First-principles data

| Compound | Space group | Method | Result |
|---|---|---|---|
| Ti5Te4 | I4/m | r2SCAN meta-GGA | solar absorptivity of a planar surface 55 %; luminous transmittance in daylight (10 nm film) 40 %; plasmonic FOM (−Re ε/Im ε) at 633 nm 0.00; R(633 nm) 47 %; ⟨ε_2^inter⟩ (λ = 800–2500 nm) 20.8; spectrally averaged (700–1350 nm) volume-normalised absorption of a small nanosphere in water 5.4 μm² per μm³ |
| CoPbGe | F-43m | r2SCAN meta-GGA | solar absorptivity of a planar surface 39 %; luminous transmittance in daylight (200 nm film) 0.00 %; plasmonic FOM (−Re ε/Im ε) at 555 nm 0.09; R(555 nm) 56 % |